Computed values

Task: estimate the r2SCAN result for half-Heusler CdLiSb.
Answer: formation energy -0.40 eV per atom

Task: estimate the HSE06 result for AuLiAs2I8 [P1, No. 1].
Answer: calculated band gap 2.81 eV

Q: What does PET-MAD, harmonic, on a structure that the potential relaxed and DFT didn't give for SnNb4B2 [I4/mcm, No. 140] (element: Sn)?
A: The root-mean-square displacement of Sn along one axis at 298 K by a learned potential is 0.074 Å.

Task: estimate the r2SCAN result for PdLiSi [F-43m, No. 216].
Answer: density 5.05 g/cm³, energy above competing phases 244 meV/atom, cohesive energy 3.77 eV/atom and states at Fermi level 0.43 per eV per atom

Q: What does HSE06 give for InLiCs2Cl6 [Fm-3m, No. 225]?
A: The calculated band gap is 4.33 eV.

Task: estimate the phonons alone in r2SCAN, at 300 K result for LiPd [R-3m].
Answer: mean free path of electrons at 300 K in r2SCAN 40.5 nm

Task: estimate the r2SCAN+rVV10 result for AlMgGe [P4/nmm, No. 129].
Answer: volume 18.5 Å³ per atom

Q: What does LDA give for ReRhPt [Pnma]?
A: The formation energy is -0.20 eV per atom.